DFT results

We ran DFT-PBE on TiNiSi (F-43m) (+1.6% uniaxial strain along [111], other dimensions held) (remark: doubtful) and found that its total (electronic + ionic) dielectric constant is 28.6. We ran SCAN on Sn₂CSi₅ (P4̄2m) and found that its D(E) averaged from about 0.2 eV below to about 0.2 eV above EF is 0.185 states/eV per atom. When ZnMg₇O₈ (P2/m) (at 1.5 GPa) is calculated with DFT-PBE, the computed minimum direct energy gap is 3.684 eV. When MgI₂O₆ (P2₁) (+6.75% [010]/[001] shear strain) is calculated with MACE-MPA-0+D3(BJ) (machine-learned potential), the energy relative to the unstrained structure is 6.852 meV/atom and the shear stress τ is 2.217 GPa. When Al₃LuO₆ (R3) is calculated with DFT-PBEsol (remark: doubtful: it includes the strain energy of another functional's geometry), the E_form is -3.19 eV atom⁻¹. We ran DFT-PBEsol on Al₂CuCo (Fm3̄m) and found that its mean atomic volume is 12.0 Å^3/atom. We ran DFT-r2SCAN on HfSiO4 (Ima2) and found that its electron effective mass m* is 0.81 m0. We ran DFT-r2SCAN on Fe4STe3 (Pmm2) (+2% biaxial strain in the (100) plane) and found that its magnetic moment is 1.26 μB/atom.